Calculated properties

- wurtzite AlN (P63mc), nitrogen-gallium pair (N(i)–Ga(Al)), charge-state-specific ground-state geometry: r2SCAN (remark: not checked against measurements) charge-state transition level (+2/+1) referenced to the VBM 0.09 eV, d(ET − EV)/dp, +2/+1 level -5 meV/GPa, pressure coefficient of the (+2/+1) transition level relative to the conduction band, as depth below the CBM 48 meV/GPa
- reactant complex of the gas-phase reaction Mo(N(CH3)2)4 + cyclo[NHSiH2NHSiH2] → Mo(cyclo[NSiH2NHSiH2])(N(CH3)2)3 + HN(CH3)2, singlet; second reactant: a molecular model of a silazane ring of two Si; surface modeled: silicon nitride: r2SCAN-D4//ωB97X-D3(BJ) (ωB97X-V for some structures) (remark: not checked against measurements; a structure keeps a stray imaginary mode) ΔH(298 K) relative to separated reactants -32.9 kJ mol⁻¹
- clean Si(001)-(2×1) with a top layer of As, reaction In (adatom) + As (top layer) → In (top layer) + As (adatom) (an adatom's exchange into the top layer), 2.36 nm² surface cell: transition-state theory on RPBE//r2SCAN+rVV10 (remark: not checked against measurements; a higher saddle may lie on the way) log10 of the rate constant in s⁻¹ at 400 °C 1.4, log10 of the rate constant in s⁻¹ at 600 °C 3.9, log10 of the rate constant in s⁻¹ at 800 °C 5.5, log10 of the rate constant in s⁻¹ at 1000 °C 6.6
- InAs (F-43m) with Ga on 1.56% of the In sites (2.8×10²⁰ cm⁻³), periodic array of neutral dopants, at the undoped r2SCAN+rVV10 lattice, no spin-orbit coupling: LAK on r2SCAN geometries (remark: the same calculation in HSE06 missed its lab check) theoretical shift in bandgap energy from the undoped to the doped crystal (host-like band edges) -0.016 eV
- hydroxylated α-Al2O3(0001) (15.3 bridging OH/nm²), C atom (in a molecule with no bond to the surface; bonded to H and 2 N; C-N 1.33 to 1.35 Å) of intact adsorbed 1,2,4-triazole, surface coverage 0.73 nm⁻²: r2SCAN+rVV10 C–H bond length 1.08 Å, height h above the top non-H atom of the adsorbate-free slab 3.9 Å
- a bilayer of PtSSe (S-Pt-Se from the bottom) on SnS2 sliding from AbC AbC to AbC BcA stacking, sites lettered from the bottom, anions in capitals, strained to a common lattice: rev-vdW-DF2 (remark: not checked against measurements) unit-cell parameter 3.651 Å, change in the potential step ΔV = V(vacuum above) − V(vacuum below) 111.6 mV, switchable 2D polarisation (half the magnitude of the change in vertical dipole per unit area) 0.494 pC/m
- alpha-cristobalite SiO2 (101) surface carrying 4.9 × 10¹⁴ single silanols/cm², band of the antisymmetric C-H stretch of CH3 bonded to C (mixed with the C-H stretch of CH2 bonded to C and N; 13 modes per cell) at the reacting site after the step O-H* + Hf(NEt2)4 → O-Hf(NEt2)3* + HNEt2, cell area 1.6 nm²: rev-vdW-DF2 (remark: such values missed their lab check in r2SCAN+rVV10; the product may have lower forms) harmonic vibrational frequency (intensity-weighted average) 3009 cm⁻¹
- single Bi atom on freestanding monolayer 1H-MoSe2 with an O_Se substitutional defect in the upper face, in its adsorbed configuration, reached from the upper face: r2SCAN+rVV10 Bi Bader charge 0.19 e, Hirshfeld-partitioned spin magnetization on Bi 2.46 μ_B, spin moment of the whole cell (N↑ − N↓) 3 μ_B, nearest-neighbor Bi–O distance 2.92 Å
- wurtzite GaN with Zn on 16.7% of the cation sites and Zr on 16.7% of the cation sites, (0001) film at 0% biaxial strain, one quasi-random Ga32Zn8Zr8N48 cell, uniform polarization reversal through the layered hexagonal structure: HSE06 on r2SCAN+rVV10 geometries (remark: not checked against measurements) energy barrier to polarisation reversal, ΔEb 365.9 meV per formula unit
- aqueous cleavage of the Si-O bond of Si(OH)3-OB(OH)3⁻ (a cluster model of borosilicate glass) by two HF, 1 M pre-complexed etchant, +3 explicit H2O, associative route, alternative to the lowest route found: PBE0-D3(BJ)/SMD//B3LYP-D4 (remark: this method missed its lab check) Gibbs free energy barrier at 25 °C (largest rise from the reactants or any preceding minimum) 69.8 kJ mol⁻¹
- decomposition of SiH2I2* to SiHI2* + H* over silicon-terminated NiSi2(111) with preadsorbed chlorine (8.7 atoms/nm²), surface cell area 1.15 nm²: rev-vdW-DF2 (remark: the surface itself rearranges; the layer rearranges into a higher form than its reference, and a lower one may exist) TS Si···H distance (bond cleavage) 2.20 Å, ν‡ (magnitude of the imaginary frequency, fixed slab) 976 cm⁻¹, net charge on the adsorbate at the saddle point (Bader partitioning) -0.22 e, ZPE difference between transition state and initial state -0.09 eV
- anatase TiO2(001) hydroxylated to 4.7 terminal OH groups/nm², surface Ti atom (bonded to 5 O, and to N of the adsorbate; 1.5 Å below the adsorbate-free surface's top heavy atom; one of 2 alike) beside the adsorbed product of the step O-H* + Zr(NMe2)4 → O-Zr(NMe2)3* + HNMe2, surface coverage 0.78 nm⁻²: r2SCAN+rVV10 (remark: the real surface's full reconstruction is left out; the product may have lower forms) min. Ti-O bond distance 1.85 Å, largest bond length d(Ti–O) 2.10 Å, length of the Ti-N bond to the adsorbed species 2.09 Å
- rearranged amorphous Si3N4 with NH2 and NH groups, one impact of a neutral 50 eV Ar atom, tilted 55° from normal incidence, impact parameter 1.34 Å relative to H 2.4 Å under the top and 1.36 Å relative to N 3.0 Å under the top, 0 K: PBEsol molecular dynamics (remark: not checked against measurements; one trajectory, not a mean; a learned potential made the glass) number of the slab's original bonds that stay broken between surviving atoms after relaxing 1, number of bonds newly made in the slab between the atoms left, after relaxation 1
- amorphous In-Ga-Zn oxide (In:Ga:Zn = 4:2:3), O vacancy holding one H (charge 0; as H on metal; the missing O was bonded to 1 In, 1 Ga and 1 Zn; nearest metals Ga at 2.1 Å, Zn at 2.2 Å, In at 2.5 Å, Zn at 3.0 Å and Zn at 3.5 Å): HSE06 (remark: not checked against measurements; a learned potential made the glass; a separate and much higher structure than the next lower charge's; it may ionize in a larger cell) energy of charge state q minus the mean energy of states q−1 and q+1 (q is never stable when positive) 1.70 eV
- zincblende InP (F-43m), scandium substituting for indium (ScIn), charge 0, atom: In with 4 P at 2.56 Å, 4.2 Å from the defect: r2SCAN ΔSCF (remark: such values missed their lab check, which had only other elements; one k-point can split like atoms by about 0.3 eV) ΔEB(In 3d) relative to the perfect crystal 0.01 eV, initial-state In 3d binding-energy shift with respect to the pristine crystal 0.01 eV, final-state contribution to the In 3d core-level shift relative to the perfect crystal 0.00 eV
- reaction Me-amd* → CH3NC(CH3)NCH2* + H* on the Cu(111) surface, Me-amd: N,N'-dimethylacetamidinate: harmonic transition-state theory on r2SCAN+rVV10//rev-vdW-DF2 (remark: the same calculation in rev-vdW-DF2 missed its lab check on barriers) log10 k_fwd (s⁻¹) at 200 °C 1.7, log10 k_fwd (s⁻¹) at 300 °C 3.6, log10 k_fwd (s⁻¹) at 400 °C 5.0, log10 of the reverse rate constant in s⁻¹ at 300 °C, per site at unit coverages 6.9
- outward diffusion of N at the Sc-terminated ScSi(010) surface, axes c < a < b, the most weakly bound atom of an adsorbed layer of 5.2 N atoms/nm² (3 per cell), with the others left on the surface, from its most stable site 2.15 to 4.3 Å deep to that up to 2.15 Å deep: r2SCAN+rVV10 on rescaled rev-vdW-DF2 geometries (remark: not checked against measurements) overall ΔE‡ (no ZPE correction) 1.28 eV
- Cu2O (Pn-3m), Zn on Cu's site next to interstitial H, in its lowest form at each charge: DD-r2SCAN (remark: the supercell may bias an open shell's anisotropy; not checked against measurements) min eig(Pij), elastic dipole tensor, q = -1, EF − E_VBM = 0 (positive for expansion) -6.6 eV, intermediate principal component of the defect elastic dipole in charge state -1, Fermi energy at the valence-band maximum, positive for a defect that expands the host -4.6 eV, highest elastic dipole principal value for the defect with charge -1, Fermi level at the top of the valence band (expansion positive) -1.4 eV
- RhSi (Pnma), silver impurity atoms dissolved, chemical potentials bounded by the elemental phases or spontaneous vacancy formation, competing compounds not considered: RPBE on r2SCAN geometries (remark: the same calculation in r2SCAN missed its lab check) equilibrium Ea for Si-vacancy-assisted diffusion from the ground-state site, Rh-rich 1.58 eV, activation energy for Si-vacancy-mediated diffusion at equilibrium under Si-rich conditions, referenced to the most stable site 5.79 eV
- Ta4N5 (I4/m), Zn on N's site, the lowest of the inequivalent sites, rich limits set by the pure elements or spontaneous vacancies, ignoring other compounds: optB86b-vdW on r2SCAN geometries (remark: not checked against measurements) Zn impurity formation energy in the Ta-rich limit, referenced to bulk Zn 1.82 eV, Zn impurity formation energy in the N-rich limit, referenced to bulk Zn 3.86 eV
- an adlayer of AlCl on Al/Ru-terminated RuAl(110), 1.01 nm² cell: r2SCAN+rVV10//rev-vdW-DF2 (remark: not checked against measurements; lies above a mixture of thinner and denser layers in rev-vdW-DF2; the slab's lower magnetic state isn't used) average binding energy per adsorbate at 2.0 per nm², with negative meaning bound -3.76 eV, average binding energy per adsorbate at 3.9 per nm², with negative meaning bound -3.88 eV, average binding energy per adsorbate at 5.9 per nm², with negative meaning bound -3.94 eV
- beta-Ga2O3, lithium-calcium pair (LiGa–CaGa), charge-state-specific ground-state geometry: HSE06 (remark: not checked against measurements) trace of the relaxation volume tensor for q = -2, EF at the VBM 13.2 Å³, Ω_rel for q = -2 with EF at the conduction-band minimum -1.6 Å³
- monoclinic ZrO2 (P21/c), Cl on O's site next to interstitial O, charge -2, spin 1/2, on the O site with 3 Zr at a mean 2.09 Å, about C1 symmetry, nucleus: Zr with 7 O at 2.06 to 2.28 Å, 3.15 Å from the atom with the most spin: r2SCAN on HSE06 geometries Voronoi atomic spin population ρ 0.153 electrons
- reaction TiF4* → TiF3* + F* on Al-terminated γ-TiAl(110) precovered with 6.6 C2H5 per nm², surface cell area 1.37 nm²: harmonic transition-state theory on optB88-vdW//rev-vdW-DF2 (remark: the same calculation in rev-vdW-DF2 missed its lab check on clean surfaces' barriers; the surface itself rearranges; the layer rearranges into a higher form than its reference, and a lower one may exist; may include a further rebuilding of the surface; any barrier to entering the layer is left out; may be too fast, as any rise to the separated fragments isn't counted) base-10 logarithm of the reaction probability per incident gas molecule at 300 °C, if not blocked by the layer -5.0
- TaN (Fm-3m), suspended (111)-oriented film, 2.92 nm in thickness,, 23-layer slab, Ta-terminated on both sides: r2SCAN (remark: not checked against measurements) formation energy per atom relative to the bulk compound at 0 K (chemical potential of excess atoms taken from tantalum metal) 0.113 eV/atom, excess energy normalised by nominal surface area (T = 0 K, extra atoms referred to tantalum metal) 2.49 J m⁻²
- HfSiO4 (I41/amd), F on O's site next to La on Hf's site, charge 0: r2SCAN (remark: such values missed their lab check) O 1s EB(defective) − EB(pristine) in the initial-state picture for an atom 2.3 Å from the defect centre -0.16 eV, initial-state chemical shift of the O 1s binding energy with respect to the defect-free host, averaged over 2 atoms located 2.5 Å from the center of the defect -0.32 eV, initial-state chemical shift of the O 1s binding energy with respect to the defect-free host, averaged over 2 atoms located 2.6 Å from the center of the defect -0.49 eV, Si 2p EB(defective) − EB(pristine) in the initial-state picture for an atom 2.8 Å from the defect centre 0.84 eV, initial-state chemical shift of the O 1s binding energy with respect to the defect-free host, averaged over 2 atoms located 3.3 Å from the center of the defect 0.21 eV, initial-state ΔEB(O 1s), defective minus perfect crystal, for a single atom 3.4 Å from the defect centre (lower signed value of 2 site types there) -0.40 eV
- tetragonal SrTiO3 (I4/mcm), Re on Ti's site, net spin 0 μB at charge +3 and 1 μB at charge +2: r2SCAN (remark: the carrier changes its orbital on the way; depends on the cell's size; may include a distortion of the host itself; from an extrapolated curve; such barriers missed their lab check, and real ones can be far lower) classical e⁻ capture barrier (CCD curve crossing, q_initial = +3) 0.00 eV
- interstitial O in amorphous Ga-Zn oxide (Ga:Zn = 1:5), at a site where it rests at charge 0 as a peroxide ion, with O bonded to Ga at 1.93 Å, Zn at 2.03 Å, Zn at 2.18 Å, and O bonded to Zn at 2.07 Å, Ga at 2.25 Å, Fermi level at the conduction band minimum, against ½O2: DD-PBE0 (remark: a learned potential made the glass; not checked against measurements, and a related check on crystals missed; one site in one model; includes a lasting rearrangement of the glass) formation energy in charge state -2 -2.39 eV
- TaSi2 (P6222), chromium substituting for silicon (CrSi): PBEsol on r2SCAN geometries μ(Cr) 2.14 μ_B
- gaseous Zr(OMe)3(OSiMe3), name: trimethoxo(trimethylsiloxo)zirconium: G0W0@ωB97X-D3(BJ)//ωB97X-D3(BJ) (remark: not checked against measurements) BE of occupied level 19 (levels counted from the highest, degeneracies grouped) 29.7 eV, BE of occupied level 20 (levels counted from the highest, degeneracies grouped) 37.1 eV
- reaction Si2H6* → 2 SiH3* on Si-terminated CoSi2(111) precovered with 3.4 (EtCp) per nm², surface cell area 1.49 nm²: optB88-vdW//rev-vdW-DF2 (remark: the same calculation in rev-vdW-DF2 missed its lab check on clean surfaces' barriers; the layer has a lower arrangement that the search missed; DFT didn't follow the whole path; the clean surface's cell may differ in width) change in transition-state energy from the clean surface, with both energies relative to the gas 1.26 eV
- heavily tellurium-doped BAs (F-43m, 1.1×10²¹ dopant atoms/cm³ on 3.12% of the arsenic sites), neutral dopants in a periodic supercell, undoped r2SCAN lattice parameters, without SOC: r2SCAN (remark: the same calculation in HSE06 missed its lab check) theoretical electron-induced band gap change in the pristine host (jellium model, equal carrier density) -0.010 eV, optical mass of the pristine host at the same free-electron density with compensating jellium 0.372 m₀, bare free-carrier plasmon energy of the impurity-free host with the same number of added electrons in jellium 2.06 eV